DFT results

compound	system	theory	remark	mean energy of the lowest Nb d level in the conduction band (above the valence band edge) [eV]	bottom of the lowest Nb d level in the conduction band (above the valence band edge) [eV]	top of the lowest Nb d level in the conduction band (above the valence band edge) [eV]	filling of the lowest Nb d level in the conduction band [%]	share on Nb of the lowest Nb d level in the conduction band [%]
SnO2 (tetragonal, P42/mnm) with 2.08% Nb occupancy of the Sn site (5.7×10²⁰ cm⁻³)	periodic array of neutral dopants, at the undoped r2SCAN lattice, no spin-orbit coupling	r2SCAN meta-GGA	not checked against measurements; dopant states pin the Fermi level, so the carrier count is an estimate	2.69	2.66	2.69	1	69